Computed values

- LaTlS2 (space group P2/m), P2/m chemical order, 67% hetero-pairs: r2SCAN mass density 6.241 g cm⁻³, mean nearest-neighbour distance 2.967 Å
- Fe2Pt6CuAg (space group Cm): r2SCAN mass density 16.41 g cm⁻³, mean nearest-neighbour distance 2.631 Å, a-axis lattice constant 12.08 Å, cell length b 2.753 Å, cell length c 9.015 Å, interaxial angle β in the conventional cell 101.0 degrees